Ru(CO)4 adsorbed on Al-terminated RuAl(100) precovered with 7.4 CO per nm², 1.07 nm² cell
functional: RPBE//rev-vdW-DF2
remark: a rough estimate, and no saddle
penetration barrier through the adlayer, relative to the gas-phase molecule: 0.91 eV

TiCl4 on Al-terminated Al3Ti(110) with 3.6 preadsorbed CH3CH(CH2)CH3 per nm², surface cell area 1.4 nm²
functional: rev-vdW-DF2
remark: a rough estimate, and no saddle
penetration barrier through the adlayer, relative to the gas-phase molecule: 0.47 eV

Rh(C2H4)2(acac) adsorbed on Rh(111) precovered with 6.4 CH3 per nm², 1.57 nm² cell, acac: acetylacetonate
functional: optB88-vdW//rev-vdW-DF2
remark: a rough estimate, and no saddle; the path's top lies elsewhere
penetration barrier through the adlayer, relative to the gas-phase molecule: 0.34 eV

TaCl5/Al-terminated Al3Ta(110) with an I precoverage of 4.3 nm⁻², surface cell area 1.4 nm²
functional: RPBE//rev-vdW-DF2
remark: a rough estimate, and no saddle; the path's top lies elsewhere
penetration barrier through the adlayer, relative to the gas-phase molecule: 2.45 eV

MoCl4 on Si-terminated Mo3Si(110) with 7.4 preadsorbed CH3 per nm², surface cell area 1.35 nm²
functional: RPBE//rev-vdW-DF2
remark: the layer has a lower arrangement that the search missed; a rough estimate, and no saddle; the path's top lies elsewhere
penetration barrier through the adlayer, relative to the gas-phase molecule: 2.64 eV

AlH3(N(CH3)3) adsorbed on Ir(111) precovered with 1.9 hfac per nm², 1.61 nm² cell, hfac: hexafluoroacetylacetonate
functional: r2SCAN+rVV10//rev-vdW-DF2
remark: a rough estimate, and no saddle
penetration barrier through the adlayer, relative to the gas-phase molecule: -0.03 eV

Ti(N(CH3)2)2Cl2 adsorbed on Al-terminated γ-TiAl(110) precovered with 3.7 CH3CH(CH2)CH3 per nm², surface cell area 1.37 nm²
functional: optB88-vdW//rev-vdW-DF2
remark: may include a further rebuilding of the surface; a rough estimate, and no saddle; the path's top lies elsewhere
penetration barrier through the adlayer, relative to the gas-phase molecule: 1.43 eV